Calculated properties

With r2SCAN, we obtain for ZrAl [P4/mmm] an electrons per atom (filled shells, Zr 4d) of 3.2, a band centre from the Fermi level (filled shells, Zr 4d) of -1.75 eV, an electrons per atom (filled shells, Al 3p) of 2.2 and a band centre from the Fermi level (filled shells, Al 3p) of -2.65 eV. With HSE06, we obtain for orthorhombic CoPtO4 [Fdd2] a sizes of the largest moments within atomic spheres (Pt) of 0.29 μB and a sizes of the largest moments within atomic spheres (O) of 0.18 μB. With HSE06, we obtain for monoclinic MnN2O2 [P2_1/m] a calculated least direct gap of 4.00 eV. With r2SCAN+rVV10, we obtain for LaSb2 [Cmce] an interband ε2 (3 eV) of 16 and an interband ε2 (5 eV) of 9.3. Calculations on cubic NiCr2S4 [Fd-3m] with r2SCAN yield an interband ε2 (0.5 eV) of 19, an interband ε2 (0.75 eV) of 7.6, an interband ε2 (1 eV) of 4.8, an interband ε2 (1.25 eV) of 6.2, an interband ε2 (1.5 eV) of 4.4 and an interband ε2 (2 eV) of 5.6. With r2SCAN, we obtain for YPd4Ga2 [P42/mnm] a volume of 17.0 Å³ per atom. With r2SCAN, we obtain for monoclinic AgPO3 [P2_1/c] a nearest neighbours (P–O) of 1.49 Å and a nearest neighbours (Ag–O) of 2.24 Å. With r2SCAN, we obtain for orthorhombic SrZnGa2Si [Imm2] a formation energy of -0.39 eV per atom. Calculations on monoclinic Bi(SO3)F [P2_1/m] with r2SCAN yield a calculated least direct gap of 3.84 eV and a calculated band gap with spin-orbit coupling of 2.76 eV. Calculations on orthorhombic SrCuPuS3 [Cmcm] with r2SCAN shifted to the HSE06 gap yield a calculated onset above band gap of 0.29 eV, an onset of direct absorption at 10 per μm of 1.88 eV, a direct absorption at 589 nm of 7.0 per μm and an efficiency of an ideal solar cell 0.5 μm thick by direct absorption of 24.9 %. With r2SCAN+rVV10, we obtain for triclinic C30H16CuN6O2 [P-1] an effective density of valence states at 300 K of 1.3e+20 per cm³, a distance to the next valence band of its spin of 0.27 eV and a distance to the valence top of the other spin of 0.06 eV. With HSE06, we obtain for cubic Mg6HfS8 [Fm-3m] a calculated least direct gap of 3.40 eV, a calculated band gap with spin-orbit coupling of 3.30 eV and a calculated least direct gap with spin-orbit coupling of 3.30 eV.